Simulation summary

PtS (platinum monosulfide) (P4_2/m, #84), -1% biaxial strain in the (100) plane by GFN1-xTB (tight binding) -> calculated band gap 0.38 eV; vs observed: unstrained PtS (P42/mmc): band gap = 0.64 eV (thermal gap)
Ag2Cu3NiSn2 (Pm, #6) by DFT-r2SCAN -> density of states within about 0.2 eV of the Fermi level 0.332 states/eV per atom